Calculated properties

| Formula | Case | Theory | Remark | Result |
|---|---|---|---|---|
| nitrogen substituting for oxygen in amorphous InGaZnO4 | parent site O, CN = 3: Ga (1.86 Å), Zn (1.97 Å), In (2.21 Å) | HSE06 | a learned potential made the glass; not checked against measurements, and a related check on crystals missed; one site in one model | reaction energy of filling the O vacancy (negative if favourable) (from ½N2, charge 0 when empty and -1 when filled, Fermi level at the conduction band minimum) -0.07 eV; reaction energy of filling the O vacancy (negative if favourable) (from ½N2, charge +2 when empty and -1 when filled, Fermi level at the conduction band minimum) -0.24 eV |
| a-InGaZnO (In:Ga:Zn = 2:1:3) with one O atom replaced by N | on a host O site, original nearest neighbours Zn (1.88 Å), Zn (1.92 Å) and In (2.04 Å) | r²SCAN | a learned potential made the glass; not checked against measurements, and a related check on crystals missed; one site in one model | reaction energy of filling the O vacancy (negative if favourable) (from ½N2, charge 0 when empty and -1 when filled, Fermi level at the conduction band minimum) 1.32 eV; reaction energy of filling the O vacancy (negative if favourable) (from ½N2, charge +2 when empty and -1 when filled, Fermi level at the conduction band minimum) 1.32 eV |
| N on O's site in amorphous In-Zn oxide (In:Zn = 1:2) | at an O site originally bonded to Zn at 1.95 Å, Zn at 2.03 Å, In at 2.12 Å, In at 2.51 Å | HISS | a learned potential made the glass; not checked against measurements, and a related check on crystals missed; one site in one model | reaction energy of filling the O vacancy (negative if favourable) (from ½N2, charge 0 when empty and -1 when filled, Fermi level at the conduction band minimum) 0.75 eV; reaction energy of filling the O vacancy (negative if favourable) (from ½N2, charge +2 when empty and -1 when filled, Fermi level at the conduction band minimum) 0.40 eV |
| a-InGaZnO (In:Ga:Zn = 1:3:2) with one O atom replaced by N | O site originally coordinated by Ga (1.89 Å) and three Zn (1.99, 1.99 and 2.00 Å) | DD-PBE0 | a learned potential made the glass; not checked against measurements, and a related check on crystals missed; one site in one model | reaction energy of filling the O vacancy (negative if favourable) (from ½N2, charge 0 when empty and -1 when filled, Fermi level at the conduction band minimum) -0.53 eV; reaction energy of filling the O vacancy (negative if favourable) (from ½N2, charge +2 when empty and -1 when filled, Fermi level at the conduction band minimum) -1.08 eV |
| N on O's site in amorphous In-Ga-Zn oxide (In:Ga:Zn = 2:3:1) | at an O site originally bonded to Ga at 1.95 Å, Ga at 2.12 Å, In at 2.13 Å, In at 2.30 Å | HISS | a learned potential made the glass; not checked against measurements, and a related check on crystals missed; one site in one model | reaction energy of filling the O vacancy (negative if favourable) (from ½N2, charge 0 when empty and -1 when filled, Fermi level at the conduction band minimum) -1.08 eV; reaction energy of filling the O vacancy (negative if favourable) (from ½N2, charge +2 when empty and -1 when filled, Fermi level at the conduction band minimum) -2.32 eV |
| nitrogen substituting for oxygen in amorphous Ga2O3 | at an O site with original Ga–O bond lengths of 1.83, 1.90 and 1.93 Å | r²SCAN | a learned potential made the glass; not checked against measurements, and a related check on crystals missed; one site in one model | reaction energy of filling the O vacancy (negative if favourable) (from ½N2, charge 0 when empty and -1 when filled, Fermi level at the conduction band minimum) -0.94 eV; reaction energy of filling the O vacancy (negative if favourable) (from ½N2, charge +2 when empty and -1 when filled, Fermi level at the conduction band minimum) -2.45 eV |
| a-InGaZnO (In:Ga:Zn = 10:1:1) with one O atom replaced by F | at an O site with original In–O bond lengths of 2.09, 2.15 and 2.18 Å | HSE06 (relaxed in HSE06) | a learned potential made the glass; not checked against measurements; one site in one model | reaction energy of filling the O vacancy (negative if favourable) (from ½F2, charge 0 when empty and +1 when filled, Fermi level at the conduction band minimum) -4.73 eV; reaction energy of filling the O vacancy (negative if favourable) (from ½F2, charge +2 when empty and +1 when filled, Fermi level at the conduction band minimum) -4.42 eV |
| F dopant at the O site of amorphous Ga-Zn-O with cation ratio Ga:Zn = 1:1 | O site originally coordinated by two Ga at 1.92 and 1.96 Å and two Zn at 2.00 and 2.21 Å | r²SCAN | a learned potential made the glass; not checked against measurements; one site in one model | reaction energy of filling the O vacancy (negative if favourable) (from ½F2, charge 0 when empty and +1 when filled, Fermi level at the conduction band minimum) -4.96 eV; reaction energy of filling the O vacancy (negative if favourable) (from ½F2, charge +2 when empty and +1 when filled, Fermi level at the conduction band minimum) -5.29 eV |
| Cl on O's site in amorphous In-Zn oxide (In:Zn = 1:1) | at an O site originally bonded to Zn at 1.96 Å, In at 2.09 Å, In at 2.14 Å, Zn at 2.22 Å | DD-PBE0 | a learned potential made the glass; not checked against measurements; one site in one model | reaction energy of filling the O vacancy (negative if favourable) (from ½Cl2, charge 0 when empty and +1 when filled, Fermi level at the conduction band minimum) -2.05 eV; reaction energy of filling the O vacancy (negative if favourable) (from ½Cl2, charge +2 when empty and +1 when filled, Fermi level at the conduction band minimum) -1.86 eV |
| nitrogen substituting for oxygen in amorphous In2O3 | at an O site with original In–O bond lengths of 2.09, 2.14 and 2.17 Å | HISS | a learned potential made the glass; not checked against measurements, and a related check on crystals missed; one site in one model | reaction energy of filling the O vacancy (negative if favourable) (from ½N2, charge +2 when empty and -1 when filled, Fermi level at the conduction band minimum) 2.13 eV |
| a-InGaZnO (In:Ga:Zn = 1:1:2) with one O atom replaced by Cl | O site originally coordinated by Zn (1.97 Å) and three In (2.12, 2.17 and 2.30 Å) | DD-PBE0 | a learned potential made the glass; not checked against measurements; one site in one model; includes a lasting rearrangement of the glass | reaction energy of filling the O vacancy (negative if favourable) (from ½Cl2, charge 0 when empty and +1 when filled, Fermi level at the conduction band minimum) -1.00 eV; reaction energy of filling the O vacancy (negative if favourable) (from ½Cl2, charge +2 when empty and +1 when filled, Fermi level at the conduction band minimum) -1.65 eV |
| a-InGaZnO (In:Ga:Zn = 1:2:1) with one O atom replaced by F | former O site (originally 2 × Ga at 1.95/1.98 Å, 1 × Zn at 2.03 Å, 1 × In at 2.16 Å) | HSE06 | a learned potential made the glass; not checked against measurements; one site in one model; includes a lasting rearrangement of the glass | reaction energy of filling the O vacancy (negative if favourable) (from ½F2, charge 0 when empty and +1 when filled, Fermi level at the conduction band minimum) -4.32 eV; reaction energy of filling the O vacancy (negative if favourable) (from ½F2, charge +2 when empty and +1 when filled, Fermi level at the conduction band minimum) -4.75 eV |